## BaIrMgO6 (space group P312)
HSE06 hybrid DFT results
sizes of the largest moments within atomic spheres (Ir): 0.36 μB
sizes of the largest moments within atomic spheres (O): 0.19 μB